Simulation summary

the gas-phase ion-pair formation e⁻ + WOF4(OMe2) → WF4(OMe2)⁺ + O⁻ + e⁻ was studied in PBE0-D3(BJ)//ωB97X-D3(BJ) (remark: not checked against measurements), where its thermochemical threshold energy at 0 K equals 12.99 eV. the reaction of the HF2⁻ anion with GeH2(OH)–SiH3 (model compound for SiGe) that cleaves the Ge–Si linkage in water (microsolvated by 3 additional H2O, c(etchant) = 1 mol/L, direct path without an adduct) was studied in ωB97M-V/SMD//B3LYP-D4 (remark: this method missed its lab check; ωB97M-V's barriers for Ge and SiGe are far above those from measured etch rates), where its Gibbs energy barrier at 25 °C (largest rise from the reactants or any minimum reached first) equals 144.8 kJ/mol, its log10 of the Eyring rate per bond in s⁻¹ (25 °C, 1 mol/L of etchant) equals -12.6 and its log10 of the second-order Eyring rate constant per bond in L mol⁻¹ s⁻¹ (25 °C, dilute limit) equals -12.6. one excess Mo atom in amorphous Si-rich silicon nitride (SiN) hydrogenated to 13 at.% H (q = +4, midgap Fermi level, mean over the most stable site in each supercell) was studied in r2SCAN meta-GGA (remark: not checked against measurements; the glass is a bond-switching model; charge or spin leaves the guest in some cells), where its solution energy (against bulk Mo) equals 8.37 eV and its solution energy (against a free Mo atom) equals 2.76 eV. A C atom (in C3H9Si; bonded to 3 H and Si, and to Si of the surface) of the adsorbed product of the step SiMe3(NMe2) → SiMe3* + NMe2* on pristine (0001) facet of β-phase Si3N4 (adsorption density 0.67 nm⁻²) was studied in HSE06 ΔSCF on r2SCAN+rVV10 geometries (remark: its lab check passed, but had no case like this; the surface is metastable, as it has a lower form; the product may have lower forms), where its core-level C 1s binding energy (from the vacuum level of the adsorbate-free surface, calibrated to one measured line) equals 290.44 eV. An O atom (bonded to 3 Ga; 3.00 Å from the defect) at interstitial H (charge -1; as a hydroxyl; nearest metals Ga at 2.4 Å, Ga at 2.6 Å, Ga at 2.6 Å, Ga at 2.8 Å and Zn at 2.8 Å) in non-crystalline Ga-Zn oxide of metal composition Ga:Zn = 5:1 was studied in LAK on r2SCAN geometries (remark: such values missed their lab check; a learned potential made the glass; it may ionize in a larger cell; metals trap two of the electrons, and in HSE06 such forms are almost never as stable as charge +1; includes a lasting rearrangement of the glass), where its quadrupole coupling C_Q of ¹⁷O equals 4.66 MHz. Within RPBE//rev-vdW-DF2, the reaction Rh(C2H4)* → Rh* + C2H4* on Al/Rh-terminated RhAl(110) (remark: this method puts whole depositions too far uphill) is found to have a reaction energy (each species adsorbed separately) of 0.41 eV. Cobalt diffusion by exchange with a vacancy in W2C (space group P-31m) (occupying the W lattice site, associated with a missing W atom) was studied in PBEsol on r2SCAN geometries (remark: not checked against measurements; a lower path may be missing; activation energies built on it missed their lab check), where its migration barrier (along [001]) equals 2.89 eV, its upper bound on the migration barrier (in all three dimensions) equals 2.89 eV and its top of the highest hop in which the guest moves (above the lowest guest-vacancy pair) equals 1.98 eV. A surface Si atom (bonded to 4 O, and to O of the adsorbate; 1.5 Å below the adsorbate-free surface's top heavy atom) beside intact adsorbed EtOH on dried amorphous SiO2 surface with strained, exposed Si and a free OH density of 1.4 nm⁻² (adsorption density 0.69 nm⁻²) was studied in r2SCAN+rVV10 (remark: one small patch, and a learned potential made the glass; the surface is metastable, as it has a lower form), where its shortest bond length Si-O equals 1.68 Å, its longest bond length Si-O equals 1.74 Å and its bond length Si-O (to the adsorbate) equals 1.83 Å. A surface Si atom (bonded to 4 Ni and Si, and to N of the adsorbate; 0.1 Å above the adsorbate-free surface's top heavy atom) beside adsorbed atomic N on clean (010) face of orthorhombic NiSi (Pnma, shortest axis b) (adsorption density 0.89 nm⁻²) was studied in r2SCAN on r2SCAN+rVV10 geometries (remark: the thin slab distorts; the surface is metastable, as it has a lower form), where its Bader charge of Si (ground state) equals 1.13 e and its Bader charge of Si (with the core hole, counting its charge) equals 0.44 e. The point defect Mo_i in ZnTe (optimal growth conditions for doping, Mo at 0 eV on a chemical-potential scale where the pure element is 0) was studied in r2SCAN+rVV10 with HSE06 band edges (remark: a lower state may be missing; not checked against measurements), where its formation energy with Fermi level in mid gap equals 3.95 eV. tetragonal (P42/nmc) HfO2 with Yb on 6.25% of the cation sites and compensating vacancies on 1.56% of the O sites (stress-free, one quasi-random Hf30Yb2O63 cell) was studied in r2SCAN meta-GGA (remark: the same calculation in r2SCAN+rVV10 missed its lab check; the tetragonal cell has distorted in this method), where its energy relative to the polar Pca21 phase equals 45.3 meV per formula unit. Within r2SCAN ΔSCF on r2SCAN+rVV10 geometries, a surface Al atom (bonded to 3 O, and to O of the adsorbate; 0.3 Å above the adsorbate-free surface's top heavy atom) beside intact adsorbed SiMe3(OMe) on bare, unpassivated (0001) surface of the α polymorph of Al2O3 (adsorption density 0.73 nm⁻²) (remark: its lab check passed, but had no case like this; its calibration, in a metal, may not carry over; at best metastable, as a reacted form is lower) is found to have a core-level Al 2p3/2 binding energy (from the vacuum level of the adsorbate-free surface, calibrated to one measured line) of 78.44 eV.